Task: estimate the DFT (PBEsol) result for CoGePtSi (100) (space group #31) (3.5 Å film).
Answer: calculated band gap 0.00 eV

Q: What does DFT (PBEsol) give for C-site N in CSiV2 (space group #166) (14.3% N)?
A: The average DOS within approximately ±0.4 eV of the Fermi level is 0.895 states/eV per atom.